Computed values

Compound  Symmetry  System  Theory  Remark  Result
non-crystalline In–Ga–Zn oxide with [In]:[Ga]:[Zn] = 5:1:6  -  Zn atom (neighbours O at 1.89, 2.04, 2.15, 2.19 and 2.47 Å; H at 1.78 Å; nearest metal Zn at 2.50 Å; 1.78 Å from the defect) at interstitial H (charge 0; as H on metal; nearest metals Zn at 1.8 Å, Zn at 1.8 Å, Zn at 1.8 Å, In at 2.9 Å and Zn at 3.3 Å)  LAK on r²SCAN geometries  a learned potential made the glass; the structure isn't a minimum in HSE06; this form is never the stable one in HSE06  atomic s spin population ρs in the PAW sphere -0.004 electrons; α minus β p-electron population in the atom's PAW sphere -0.006 electrons; l = 2 spin population in the atom's PAW augmentation sphere 0.063 electrons
the reaction Al(CH3)Cl* → AlCl* + CH3* on W(110)  -  -  harmonic transition-state theory on rev-vdW-DF2  this method missed its lab check on barriers; a bond is so stretched that an adsorbate may be little more than its pieces; the barrier may be far too high, as the path may not begin at the reactant's lowest pose  log10 kf(200 °C) in s⁻¹ 6.0; log10 kf(300 °C) in s⁻¹ 7.1; log10 kf(400 °C) in s⁻¹ 7.8
cristobalite-like GeSe2  I-42d, No. 122  substitutional magnesium on the germanium site (MgGe), best-case growth conditions for incorporation, μ_Mg = -3.02 eV and μ_Ge = -0.9 eV with the elemental standard states as zero  r²SCAN+rVV10 with HSE06 band edges  not checked against measurements  E_form at the VBM (q = 0) 1.91 eV; E_form at the VBM (q = -2) 3.74 eV; formation energy with the Fermi level at midgap 1.37 eV
breaking of the silicon–oxygen bond of Si(OH)3-OGe(OH)3, a cluster mimicking the oxide formed from SiGe, by the F⁻ ion in water  -  with 3 extra explicit water molecules and 1 M etchant, via an associative route  PBE0-D3(BJ)/SMD//B3LYP-D4  this method missed its lab check; the change with temperature is unreliable  log10 of the pseudo-first-order Eyring rate constant per bond in s⁻¹ at 80 °C and 1 mol/L etchant 3.5
benzene adsorbed on Ru(0001), with a quarter layer of O in hcp hollows (2×2)  -  molecular adsorbate, areal density 0.99 nm⁻²  r²SCAN+rVV10  -  surface deformation energy 1.40 eV; distortion energy of the adsorbate, E_dist,ads 0.71 eV; adsorbate-surface interaction energy E_int at the adsorbed geometry -3.27 eV; dispersion component of the adsorption energy from the nonlocal correlation functional -0.74 eV
polar o-ZrO2 with 6.25% of the cations replaced by La and 1.56% of the O sites left vacant as compensation  -  0 GPa, one Zr30La2O63 quasirandom supercell, lowest of the unconstrained ferroelectric switching paths found, 32 formula units  r²SCAN+rVV10  -  VTS per cation 34.67 Å3; computed Eg (at the transition state) 4.06 eV
AlH2(Me-amd) adsorbed on Al/Rh-terminated RhAl(110)  -  Me-amd: N,N'-dimethylacetamidinate  detailed balance with unit sticking on rev-vdW-DF2  this method missed its lab check on binding energies  desorption rate constant at 200 °C, log10(k/s⁻¹) -18.1; desorption rate constant at 300 °C, log10(k/s⁻¹) -11.9; desorption rate constant at 400 °C, log10(k/s⁻¹) -7.6
SiH2Cl2 adsorbed on bare amorphous InGaZnO4  -  coverage 0.86 per nm², reacted: split into SiH2Cl (on O and Zn) and Cl (on Ga), 1 Si-Cl bond opened  HSE06-D3//r²SCAN+rVV10  not checked against measurements; one small patch, and a learned potential made the glass; other products may be lower  E_ads for reactive adsorption from the gas phase (negative if exothermic) -3.03 eV